Computed values

When TaCu (P4/nmm) is calculated with EAM (force field) (remark: doubtful: it relaxed to a cell whose proportions differ from the given one's by over 8%), the elastic constant C44 is 70.42 GPa and the Poisson's ratio (Hill average) is 0.376. When Ta4V3 (P6/mmm) is calculated with PET-OMAD-S (machine-learned potential), the elastic constant C44 is 51.92 GPa, the Poisson's ratio (Hill average) is 0.361, the longitudinal speed of sound in a polycrystal is 4.369 km/s, the transverse speed of sound in a polycrystal is 2.040 km/s and the elastic Debye temperature is 272.5 K. We ran GGA-PBEsol on CuInSnTe4 (I-4) and found that its elastic constant C44 is 20.86 GPa, its Poisson's ratio (Hill average) is 0.253, its longitudinal speed of sound in a polycrystal is 2.806 km/s, its transverse speed of sound in a polycrystal is 1.615 km/s and its elastic Debye temperature is 168.3 K. We ran GFN1-xTB (tight binding) on Al4InP4Sb (I-4) and found that its elastic constant C44 is 39.67 GPa, its highest zone-centre vibration of the computed cell is 427.1 cm⁻¹, its energy of mixing from In5P4Sb and Al5P4Sb in the I-4 structure is -171.5 meV/atom, its Poisson's ratio (Hill average) is 0.320, its Vickers hardness (empirical estimate) is 4.508 GPa and its longitudinal speed of sound in a polycrystal is 5.732 km/s. When CdSc2O4 (P-42m) is calculated with SevenNet-l3i5 (machine-learned potential), the elastic constant C44 is 30.43 GPa and the Poisson's ratio (Hill average) is 0.354. We ran EAM (force field) on Ta2NiAl3 (P63/mmc) (remark: doubtful: it relaxed to a cell whose proportions differ from the given one's by over 8%) and found that its elastic constant C44 is 29.17 GPa, its Poisson's ratio (Hill average) is 0.374, its longitudinal speed of sound in a polycrystal is 4.403 km/s, its transverse speed of sound in a polycrystal is 1.974 km/s and its elastic Debye temperature is 263.3 K. When ordered Si0.5Ge0.125Sn0.375 (R3m) is calculated with PET-OMAD-S (machine-learned potential), the elastic constant C44 is 14.42 GPa, the Poisson's ratio (Hill average) is 0.343, the Vickers hardness (empirical estimate) is 3.187 GPa, the longitudinal speed of sound in a polycrystal is 4.450 km/s, the transverse speed of sound in a polycrystal is 2.178 km/s and the elastic Debye temperature is 248.3 K. When Sn4Se5 (I4/m) is calculated with MACE-MPA-0 (machine-learned potential), the elastic constant C44 is 10.92 GPa, the Poisson's ratio (Hill average) is 0.299, the longitudinal speed of sound in a polycrystal is 3.196 km/s, the transverse speed of sound in a polycrystal is 1.711 km/s and the elastic Debye temperature is 187.7 K. We ran SevenNet-l3i5 (machine-learned potential) on LuLaO2 (R-3m) and found that its elastic constant C44 is 31.53 GPa, its Poisson's ratio (Hill average) is 0.315, its longitudinal speed of sound in a polycrystal is 4.300 km/s, its transverse speed of sound in a polycrystal is 2.236 km/s and its elastic Debye temperature is 300.0 K. When Ca2MgNBi (P4/mmm) is calculated with optPBE-vdW, the elastic constant C44 is 60.50 GPa, the Poisson's ratio (Hill average) is 0.184, the longitudinal speed of sound in a polycrystal is 4.966 km/s, the transverse speed of sound in a polycrystal is 3.090 km/s and the elastic Debye temperature is 364.0 K. We ran rVV10 on Bi2Sb2S3 (R-3m) and found that its elastic constant C44 is 25.06 GPa and its Poisson's ratio (Hill average) is 0.274. When Ga5B2As4Sb3 (R3m) is calculated with SevenNet-l3i5 (machine-learned potential), the elastic constant C44 is 19.34 GPa, the Poisson's ratio (Hill average) is 0.353, the Vickers hardness (empirical estimate) is 3.151 GPa, the longitudinal speed of sound in a polycrystal is 4.138 km/s, the transverse speed of sound in a polycrystal is 1.972 km/s and the elastic Debye temperature is 232.6 K.